DFT results

| Crystal | Case | Method | Remark | ion-clamped dielectric constant perpendicular to c | Electronic contribution-only relative permittivity ε∞,33, 3 ∥ c |
|---|---|---|---|---|---|
| wurtzite AlN with Mg on 16.7% of the cation sites and Zr on 16.7% of the cation sites | (0001) film at -3% biaxial strain, one quasi-random Al32Mg8Zr8N48 cell | r²SCAN+rVV10 | this method missed its lab check | 4.94 | 5.14 |
| Ca/Zr co-substituted wurtzite AlN with cation-site fractions of 4.17% Ca and 4.17% Zr | stress-free, one quasi-random Al44Ca2Zr2N48 cell | r2SCAN meta-GGA | the same calculation in r2SCAN+rVV10 missed its lab check | 4.41 | 4.62 |
| wz-AlN with a cation-site Dy concentration of 33.3% | stress-free, one quasi-random Al32Dy16N48 cell | HSE06 hybrid DFT | the same calculation in r2SCAN+rVV10 missed its lab check | 5.01 | 5.11 |
| Zn/Zr co-substituted wurtzite AlN with cation-site fractions of 16.7% Zn and 16.7% Zr | (0001) film at 0% biaxial strain, one quasi-random Al32Zn8Zr8N48 cell | r²SCAN+rVV10 | this method missed its lab check | 5.24 | 5.43 |
| wurtzite Ga0.75Sc0.25N with O on 6.25% of the anion sites and compensating vacancies on 2.08% of the cation sites | stress-free, one quasi-random Ga35Sc12N45O3 cell | r2SCAN meta-GGA | the same calculation in r2SCAN+rVV10 missed its lab check | 5.51 | 5.64 |
| wurtzite Zn0.67Mg0.33O with Sc on 4.17% of the cation sites and compensating vacancies on 2.08% of the cation sites | stress-free, one quasi-random Zn29Mg16Sc2O48 cell | r²SCAN+rVV10 | this method missed its lab check | 3.61 | 3.68 |
| wurtzite GaN with Sc on 16.7% of the cation sites, with the dopants filling adjacent basal planes in turn | stress-free, Ga40Sc8N48 cell | DFT (PBEsol) | the same calculation in r2SCAN+rVV10 missed its lab check | 6.14 | 6.19 |
| Be/Si co-substituted wurtzite AlN with cation-site fractions of 4.17% Be and 4.17% Si | stress-free, one quasi-random Al44Be2Si2N48 cell | r²SCAN+rVV10 | this method missed its lab check | 4.21 | 4.40 |
| wurtzite AlN with B on 4.17% of the cation sites and Lu on 4.17% of the cation sites | stress-free, one quasi-random Al44B2Lu2N48 cell | DFT (PBEsol) | the same calculation in r2SCAN+rVV10 missed its lab check | 4.73 | 4.93 |
| wz-GaN with a cation-site Y concentration of 8.33% | (0001) film at +3% biaxial strain, one quasi-random Ga44Y4N48 cell | DFT-LDA | the same calculation in r2SCAN+rVV10 missed its lab check | 6.18 | 6.14 |
| wurtzite-type GaN doped with zinc on 8.33% of the cation sites and oxygen on 8.33% of the anion sites | stress-free, one quasi-random Ga44Zn4N44O4 cell | DFT-LDA | the same calculation in r2SCAN+rVV10 missed its lab check | 5.60 | 5.78 |
| Zn/Zr co-substituted wurtzite GaN with cation-site fractions of 8.33% Zn and 8.33% Zr | stress-free, one quasi-random Ga40Zn4Zr4N48 cell | HSE06 hybrid DFT | the same calculation in r2SCAN+rVV10 missed its lab check | 5.36 | 5.55 |
| Zn/Si co-substituted wurtzite Al₀.₇₅Sc₀.₂₅N with cation-site fractions of 4.17% Zn and 4.17% Si | stress-free, one quasi-random Al32Sc12Si2Zn2N48 cell | r2SCAN meta-GGA | the same calculation in r2SCAN+rVV10 missed its lab check | 4.85 | 5.07 |
| wz-Al₀.₆₇Sc₀.₃₃N with a cation-site B concentration of 8.33% | (0001) film at -1% biaxial strain, one quasi-random Al28Sc16B4N48 cell | r²SCAN+rVV10 | this method missed its lab check | 5.11 | 5.32 |
| wz-AlN with a cation-site Lu concentration of 33.3% | (0001) film at -3% biaxial strain, one quasi-random Al32Lu16N48 cell | DFT-LDA | the same calculation in r2SCAN+rVV10 missed its lab check | 5.49 | 5.61 |
| cation-deficient wurtzite AlN with 2.08% of cation sites vacant to compensate Zr on 6.25% of cation sites | (0001) film at 0% biaxial strain, one quasi-random Al44Zr3N48 cell | DFT (PBEsol) | the same calculation in r2SCAN+rVV10 missed its lab check | 4.83 | 5.10 |
| wz-Al₀.₆₇Sc₀.₃₃N with a cation-site La concentration of 8.33% | (0001) film at -2% biaxial strain, one quasi-random Al28Sc16La4N48 cell | r2SCAN meta-GGA | the same calculation in r2SCAN+rVV10 missed its lab check | 5.44 | 5.54 |
| Li/Ti co-substituted wurtzite AlN with cation-site fractions of 8.33% Li and 16.7% Ti | stress-free, one quasi-random Al36Ti8Li4N48 cell | DFT-LDA | the same calculation in r2SCAN+rVV10 missed its lab check | 5.36 | 5.72 |
| wz-GaN with a cation-site Er concentration of 50% | stress-free, one quasi-random Ga24Er24N48 cell | r2SCAN meta-GGA | the same calculation in r2SCAN+rVV10 missed its lab check | 5.99 | 6.14 |
| wz-Al₀.₆₇Sc₀.₃₃N with a cation-site Y concentration of 16.7% | (0001) film at +2% biaxial strain, one quasi-random Al24Sc16Y8N48 cell | r2SCAN meta-GGA | the same calculation in r2SCAN+rVV10 missed its lab check | 5.42 | 5.68 |
| wz-GaN with a cation-site Lu concentration of 8.33% | (0001) film at +2% biaxial strain, one quasi-random Ga44Lu4N48 cell | DFT-LDA | the same calculation in r2SCAN+rVV10 missed its lab check | 5.99 | 6.05 |
| scandium-doped wurtzite GaN (25% of cation sites) with dopants filling consecutive basal planes in turn | stress-free, Ga36Sc12N48 cell | DFT-LDA | the same calculation in r2SCAN+rVV10 missed its lab check | 6.18 | 6.14 |
| Zn/Hf co-substituted wurtzite GaN with cation-site fractions of 12.5% Zn and 12.5% Hf | stress-free, one quasi-random Ga36Zn6Hf6N48 cell | DFT (PBEsol) | the same calculation in r2SCAN+rVV10 missed its lab check | 6.35 | 6.66 |
| cation-deficient wurtzite AlN with 2.08% of cation sites vacant to compensate O on 6.25% of anion sites | stress-free, Al47N45O3 cell | HSE06 hybrid DFT | the same calculation in r2SCAN+rVV10 missed its lab check | 4.02 | 4.19 |
| wurtzite Al0.75Sc0.25N with Zn on 8.33% of the cation sites and Hf on 8.33% of the cation sites | stress-free, one quasi-random Al28Sc12Hf4Zn4N48 cell | r2SCAN meta-GGA | the same calculation in r2SCAN+rVV10 missed its lab check | 5.17 | 5.46 |
| cation-deficient wurtzite AlN with 2.08% of cation sites vacant to compensate Zr on 6.25% of cation sites | stress-free, one quasi-random Al44Zr3N48 cell | DFT-LDA | the same calculation in r2SCAN+rVV10 missed its lab check | 4.75 | 5.00 |
| wz-Ga₀.₇₅Sc₀.₂₅N with a cation-site In concentration of 16.7% | stress-free, one quasi-random Ga28Sc12In8N48 cell | DFT (PBEsol) | the same calculation in r2SCAN+rVV10 missed its lab check | 6.41 | 6.65 |
| wz-Al₀.₆₇Sc₀.₃₃N containing substitutional C and O at anion-site fractions of 4.17% and 4.17%, respectively | stress-free, one quasi-random Al32Sc16C2N44O2 cell | r2SCAN meta-GGA | the same calculation in r2SCAN+rVV10 missed its lab check | 5.01 | 5.37 |
| Mg/Sn co-substituted wurtzite AlN with cation-site fractions of 4.17% Mg and 4.17% Sn | stress-free, one quasi-random Al44Mg2Sn2N48 cell | DFT (PBEsol) | the same calculation in r2SCAN+rVV10 missed its lab check | 4.67 | 4.91 |
| (Mg, Hf)-codoped wurtzite AlN (12.5% and 12.5% of cation sites, respectively) with consecutive basal planes filled in turn by the dopants | stress-free, Al36Mg6Hf6N48 cell | DFT-LDA | the same calculation in r2SCAN+rVV10 missed its lab check | 5.07 | 5.15 |
| cation-deficient wurtzite ZnO with 6.25% of cation sites vacant to compensate In on 12.5% of cation sites | stress-free, one quasi-random Zn39In6O48 cell | r²SCAN+rVV10 | this method missed its lab check | 4.46 | 4.51 |
| cation-deficient wurtzite ZnO with 2.08% of cation sites vacant to compensate Sc on 4.17% of cation sites | stress-free, one quasi-random Zn45Sc2O48 cell | HSE06 hybrid DFT | the same calculation in r2SCAN+rVV10 missed its lab check | 3.68 | 3.72 |